{"compound": "Pt2Si3", "space_group": "P63/mmc", "system": "Pb substituting for Pt, 1 in 12", "method": "HSE06", "density of electronic states g(E) within roughly 0.4 eV on either side of the Fermi level [states/eV per atom]": 0.229}